DFT results

## tetragonal BaO2 (space group I4/mmm), Gd_{Ba} center, 1 in 8
mTASK results
net spin moment of the cell: 8 μB
largest spin moment on one atom: 6.785 μB

## theta-Al2O3, Mo_{Al} center (6-fold site), 1 in 12
r2SCAN+rVV10 results
net spin moment of the cell: 3 μB

## M-type GdTaO4 (space group C2/c), La substituting for Ta, 1 in 4
r2SCAN meta-GGA results
net spin moment of the cell: 26 μB
largest spin moment on one atom: 6.923 μB

## TaLi3O4 (space group P2/c), N_{O} center (5-fold site), 1 in 16
r2SCAN meta-GGA results
remark: doubtful
net spin moment of the cell: 1 μB

## Hg3CdSe4 (space group I-42m), Bi_{Se} center, 1 in 16
r2SCAN meta-GGA results
remark: doubtful: the moment doesn't fit the electron count, so bands are partly filled on this k-mesh
net spin moment of the cell: 0.750 μB
largest spin moment on one atom: 0.206 μB

## In2MgO4 (space group Imma), Ag_{Mg} center, 1 in 4
DFT (PBEsol) results
remark: doubtful
net spin moment of the cell: 0.101 μB
largest spin moment on one atom: 0.046 μB

## LaBaNO (space group Pca21), neutral Vac_{La} center, 32-atom cell
PBEsol+D3(BJ) results
net spin moment of the cell: 3 μB
largest spin moment on one atom: 0.733 μB

## Al4PAs3 (space group I-42m), Ge_{P} center, 1 in 5
r2SCAN+rVV10 results
remark: doubtful: the moment doesn't fit the electron count, so bands are partly filled on this k-mesh
net spin moment of the cell: 0.547 μB
largest spin moment on one atom: 0.076 μB

## AlYO3 (space group Pnma), H_{O} center (5-fold site), 8.33% H
DFT (PBEsol) results
net spin moment of the cell: 1 μB
largest spin moment on one atom: 0.110 μB

## SrFrF3 (space group Pm-3m), neutral Vac_{Sr} center, 35-atom cell
r2SCAN meta-GGA results
net spin moment of the cell: 2 μB
largest spin moment on one atom: 0.249 μB

## SnS2 (space group R-3m), Ta_{Sn} center (site 2 of 2), 1 in 12
optB88-vdW results
remark: doubtful: the moment doesn't fit the electron count, so bands are partly filled on this k-mesh
net spin moment of the cell: 0.547 μB
largest spin moment on one atom: 0.186 μB

## zinc-blende InN, Au_{In} center, 1 in 27
AM05 results
net spin moment of the cell: 2 μB
largest spin moment on one atom: 0.494 μB

## BeP2 (space group P41212), Li substituting for Be, 1 in 16
EV93 results
remark: doubtful
net spin moment of the cell: 0.334 μB
largest spin moment on one atom: 0.041 μB

## chalcopyrite AgAlSe2 (space group I-42d), Co substituting for Al, 25% Co
r2SCAN meta-GGA results
remark: doubtful: the moment doesn't fit the electron count, so bands are partly filled on this k-mesh
net spin moment of the cell: 2.119 μB
largest spin moment on one atom: 2.222 μB

## Zn3Mg2Se3Te2 (space group Cm), neutral Vac_{Zn} center (site 3 of 3), 30-atom cell
r2SCAN meta-GGA results
remark: doubtful
net spin moment of the cell: 0.499 μB
largest spin moment on one atom: 0.108 μB

## Ba2H3Br (space group P-3m1), Se_{Br} center, 1 in 9
DFT (PBEsol) results
remark: doubtful: the k-mesh, or the interpolation on it, may be too coarse
net spin moment of the cell: 0.477 μB
largest spin moment on one atom: 0.046 μB

## BiTa2K3O9 (space group P-3m1), W_{Ta} center, 1 in 4
optB88-vdW results
remark: doubtful: the moment doesn't fit the electron count, so bands are partly filled on this k-mesh
net spin moment of the cell: 0.863 μB
largest spin moment on one atom: 0.188 μB

## FeInB2O6 (space group R-3), Mg_{In} center, 1 in 7
TM results
remark: not the ground state
net spin moment of the cell: 34 μB
largest spin moment on one atom: 4.066 μB

## Hf2PbSrO6 (space group Amm2), In_{Pb} center, 1 in 4
r2SCAN meta-GGA results
net spin moment of the cell: 1 μB
largest spin moment on one atom: 0.214 μB

## double perovskite TiLa2MgO6, Pb_{La} center, 1 in 8
r2SCAN meta-GGA results
net spin moment of the cell: 1 μB
largest spin moment on one atom: 0.177 μB

## Cs3H2Br (space group P-3m1), neutral H_{i} center, 24-atom cell
DFT (PBEsol) results
net spin moment of the cell: 1 μB
largest spin moment on one atom: 0.033 μB

## Cu2ZnSnS4 (space group I-4), Se substituting for Cu (site 1 of 2), 1 in 8
r2SCAN meta-GGA results
remark: doubtful: the moment doesn't fit the electron count, so bands are partly filled on this k-mesh
net spin moment of the cell: 0.865 μB
largest spin moment on one atom: 0.228 μB

## V2WNbO8 (space group Cm), F_{O} center (site 4 of 8), 1 in 24
HSE03 results
net spin moment of the cell: 16 μB
largest spin moment on one atom: 2.039 μB

## ZnRa2TeO6 (space group Fm-3m), neutral Vac_{Ra} center, 30-atom cell
DFT (PBEsol) results
net spin moment of the cell: 1.996 μB
largest spin moment on one atom: 0.150 μB